ωB97X-D3(BJ) predicts that gaseous BH2(SiMe3)⁻ (doublet, anion of: (trimethylsilyl)borane) has a Hirshfeld charge on B of -0.33 e, a Hirshfeld net atomic charge of each hydrogen atom bonded only to the central boron atom of -0.14 e, a Hirshfeld charge on the trimethylsilyl ligand of -0.40 e, a Hirshfeld spin population on the B atom of 0.63, a Hirshfeld spin density on each terminal H of the central B atom of 0.05 and a Hirshfeld spin population on the trimethylsilyl ligand of 0.27.
ωB97X-D3(BJ) gives gaseous BCl(PH3)⁺ (doublet, cation of: chloro(phosphine)boron) a Hirshfeld charge on B of 0.17 e, a Hirshfeld charge on Cl of 0.14 e, a Hirshfeld charge of the phosphine ligand of 0.69 e, a Hirshfeld spin population on the B atom of 0.68, a Hirshfeld spin population on the Cl atom of 0.13 and a Hirshfeld spin population (Nα − Nβ) of the phosphine moiety of 0.20.
ωB97X-D3(BJ) predicts that gaseous BMeF⁻ (singlet, anion of: fluoro(methyl)boron) has a Hirshfeld charge on B of -0.43 e, a methyl ligand charge (Hirshfeld) of -0.31 e and a Hirshfeld charge on F of -0.25 e.
ωB97X-D3(BJ) predicts that gaseous B(OH) (name: hydroxoboron) has a Hirshfeld charge on B of 0.00 e and a total Hirshfeld charge on the hydroxido ligand of 0.00 e.
ωB97X-D3(BJ) gives gaseous BH2(PH3) (name: dihydrido(phosphine)boron) a Hirshfeld charge on B of -0.14 e, a Hirshfeld net atomic charge of each hydrogen atom bonded only to the central boron atom of -0.07 e, a Hirshfeld charge of the phosphine ligand of 0.28 e, a Hirshfeld spin population on the B atom of 0.57, a Hirshfeld spin density on each terminal H of the central B atom of 0.04 and a Hirshfeld spin population (Nα − Nβ) of the phosphine moiety of 0.36.
ωB97X-D3(BJ) gives gaseous B(tBu)Cl2⁻ (doublet, anion of: (tert-butyl)dichloroborane) a Hirshfeld charge on B of -0.10 e, a Hirshfeld partial charge of the t-Bu group of -0.37 e, a Hirshfeld (stockholder) charge of each Cl atom of -0.27 e, a Hirshfeld spin population on the B atom of 0.64, a Hirshfeld spin population on the tert-butyl ligand of 0.15 and a Hirshfeld spin population per Cl atom of 0.10.
ωB97X-D3(BJ) gives gaseous B(NHMe)3⁺ (doublet, cation of: tris(methylamino)borane) a Hirshfeld charge on B of 0.24 e, a least positive Hirshfeld charge on one methylamido ligand of 0.14 e, a most positive Hirshfeld charge on one methylamido ligand of 0.51 e, a Hirshfeld spin population on the B atom of 0.01, a lowest Hirshfeld spin population on one methylamido ligand of 0.12 and a highest Hirshfeld spin population on one methylamido ligand of 0.78.
ωB97X-D3(BJ) predicts that gaseous BMe2(NHtBu)⁺ (doublet, cation of: (tert-butylamino)dimethylborane) has a Hirshfeld charge on B of 0.27 e, a q_Hirshfeld per Me ligand of 0.05 e, a Hirshfeld charge on the tert-butylamido ligand of 0.62 e, a Hirshfeld spin population on the B atom of 0.04, a spin population (Hirshfeld) of each Me ligand of 0.06 and a Hirshfeld spin population on the tert-butylamido ligand of 0.85.
ωB97X-D3(BJ) gives gaseous BCl2(AsH3)⁻ (singlet, anion of: (arsine)dichloroboron) a Hirshfeld charge on B of -0.18 e, a Hirshfeld (stockholder) charge of each Cl atom of -0.28 e and a Hirshfeld charge on the arsine ligand of -0.26 e.
ωB97X-D3(BJ) predicts that gaseous BMe(PH3)⁻ (doublet, anion of: methyl(phosphine)boron) has a Hirshfeld charge on B of -0.51 e, a methyl ligand charge (Hirshfeld) of -0.28 e, a Hirshfeld charge of the phosphine ligand of -0.21 e, a Hirshfeld spin population on the B atom of 0.48, a CH3 spin population (Hirshfeld) of 0.09 and a Hirshfeld spin population (Nα − Nβ) of the phosphine moiety of 0.43.
ωB97X-D3(BJ) predicts that gaseous BH⁻ (doublet, anion of: boron monohydride) (remark: more diffuse functions might bind the anion more) has a Hirshfeld charge on B of -0.81 e, a Hirshfeld charge on H of -0.19 e, a Hirshfeld spin population on the B atom of 0.93 and a Hirshfeld spin population on the H atom of 0.07.
ωB97X-D3(BJ) predicts that gaseous BCl3(SMe2) (name: trichloro(dimethyl sulfide)boron) has a Hirshfeld charge on B of 0.04 e, a Hirshfeld (stockholder) charge of each Cl atom of -0.15 e and a Hirshfeld charge on the dimethyl sulfide ligand of 0.41 e.
ωB97X-D3(BJ) predicts that gaseous BMe(AsH3)⁻ (doublet, anion of: (arsine)(methyl)boron) (remark: the ion is at best metastable) has a Hirshfeld charge on B of -0.35 e, a methyl ligand charge (Hirshfeld) of -0.24 e, a Hirshfeld charge on the arsine ligand of -0.40 e, a Hirshfeld spin population on the B atom of 0.43, a CH3 spin population (Hirshfeld) of 0.09 and a Hirshfeld spin population on the arsine ligand of 0.47.
ωB97X-D3(BJ) gives gaseous BFI (name: fluoroiodoboron) a Hirshfeld charge on B of 0.14 e, a Hirshfeld charge on F of -0.11 e, a Hirshfeld charge on I of -0.02 e, a Hirshfeld spin population on the B atom of 0.71, a Hirshfeld spin population on the F atom of 0.08 and a Hirshfeld spin population on the I atom of 0.21.
ωB97X-D3(BJ) gives gaseous BCl2(OPh) (name: dichloro(phenoxy)borane) a Hirshfeld charge on B of 0.21 e, a Hirshfeld (stockholder) charge of each Cl atom of -0.08 e and a Hirshfeld charge on the phenoxo ligand of -0.05 e.
ωB97X-D3(BJ) gives gaseous BF2Cl (name: chlorodifluoroborane) a Hirshfeld charge on B of 0.34 e, a Hirshfeld (stockholder) charge of each F atom of -0.14 e and a Hirshfeld charge on Cl of -0.06 e.
ωB97X-D3(BJ) predicts that gaseous BCl3(thf)⁺ (doublet, cation of: trichloro(tetrahydrofuran)boron) has a Hirshfeld charge on B of 0.15 e, a least positive Hirshfeld partial charge among the chlorine atoms of -0.03 e, a maximum Hirshfeld partial charge among the Cl atoms of 0.15 e, a Hirshfeld charge on the tetrahydrofuran ligand of 0.59 e, a Hirshfeld spin population on the B atom of 0.02 and a least positive Hirshfeld spin population of any chlorine atom of 0.00.
ωB97X-D3(BJ) predicts that gaseous BCl2(NMe2) (name: dichloro(dimethylamino)borane) has a Hirshfeld charge on B of 0.17 e, a Hirshfeld (stockholder) charge of each Cl atom of -0.09 e and a net charge on the dimethylamino ligand from Hirshfeld population analysis of 0.01 e.
ωB97X-D3(BJ) predicts that gaseous BH2I⁺ (doublet, cation of: iodoborane) has a Hirshfeld charge on B of 0.26 e, a Hirshfeld (stockholder) charge of each H atom of 0.02 e, a Hirshfeld charge on I of 0.70 e, a Hirshfeld spin population on the B atom of 0.03, a Hirshfeld spin population per H atom of 0.03 and a Hirshfeld spin population on the I atom of 0.91.
ωB97X-D3(BJ) predicts that gaseous BMeI (name: iodo(methyl)boron) has a Hirshfeld charge on B of 0.06 e, a methyl ligand charge (Hirshfeld) of -0.03 e, a Hirshfeld charge on I of -0.03 e, a Hirshfeld spin population on the B atom of 0.72, a CH3 spin population (Hirshfeld) of 0.12 and a Hirshfeld spin population on the I atom of 0.16.
ωB97X-D3(BJ) gives gaseous BMe2(SMe) (name: (methanethiolato)dimethylborane) a Hirshfeld charge on B of 0.13 e, a q_Hirshfeld per Me ligand of -0.06 e and a Hirshfeld charge on the methanethiolato ligand of -0.01 e.
ωB97X-D3(BJ) predicts that gaseous BCl2(NEtMe)⁺ (doublet, cation of: dichloro(ethylmethylamino)borane) has a Hirshfeld charge on B of 0.23 e, a Hirshfeld (stockholder) charge of each Cl atom of 0.06 e, a Hirshfeld charge on the NEtMe ligand of 0.66 e, a Hirshfeld spin population on the B atom of 0.04, a Hirshfeld spin population per Cl atom of 0.03 and a spin population on the NMeEt fragment from Hirshfeld analysis of 0.90.
ωB97X-D3(BJ) gives gaseous BCl(NEt2)⁺ (singlet, cation of: chloro(diethylamido)boron) a Hirshfeld charge on B of 0.36 e, a Hirshfeld charge on Cl of 0.18 e and a Hirshfeld fragment charge q(NEt2) of 0.46 e.